Formula; Symmetry; Case; Theory; Remark; Result
FePt2Mn; Pmmm; under uniaxial strain of -3% in the [010] direction; PBEsol; -; net magnetization 0.00 μB per atom
NiCu; Cmmm; at 6 GPa; WC; -; average volume per atom 10.6 Å³ per atom
ordered Mg2Si0.5Ge0.5; P4/mmm; -; PBE; -; formation energy per atom -0.20 eV per atom
2H-SnS2; P-3m1; +0.5% biaxial strain in the (0001) plane; LDA; -; average volume per atom 21.8 Å³ per atom
MoSe2; -; isolated sheet, in-plane strain: +2.25%, biaxial; LDA; -; EA 4.51 eV
TaSi4C5; P3m1; -; PET-OMat-S (machine-learned potential); -; "G_VRH 124.7 GPa; polycrystalline Young's modulus (Hill) 310.1 GPa; elastic constant C11 420.4 GPa; elastic constant C12 98.40 GPa; elastic constant C13 77.65 GPa; elastic constant C33 468.4 GPa"
Si5P6O25; R-3; -; SCAN; -; computed electronic band gap 6.27 eV
BN; -; isolated sheet, -2.4% uniaxial strain along the shortest lattice vector; PBEsol; doubtful: it includes the strain energy of another functional's geometry; strain energy Es 10.45 meV/atom
NaBiS2; R-3m; biaxially strained by -1.5% in the (0001) plane, cell otherwise fixed; PET-OMAD-S (machine-learned potential); -; "strain energy Es 3.704 meV/atom; mean in-plane stress σ∥ (positive = tensile) -1.722 GPa"
B2 LaZn; -; -; PBEsol; -; "average DOS within approximately ±0.2 eV of the Fermi level 1.008 states/eV per atom; avg. Fermi velocity vF 4.278 10⁵ m/s"
B8 BaO; -; -; AM05; doubtful; mh* (harmonic average over directions) 0.765 mₑ
HfZr2TiO8; Pm; (001) in-plane biaxial strain of +1.2%; PBEsol; -; "lattice constant a 5.398 Å; lattice constant b 3.449 Å; c-axis lattice parameter 7.517 Å; ρ 6.588 g/cm^3; mean nearest-neighbour distance 2.020 Å; d_min(Zr–first shell) 2.063 Å"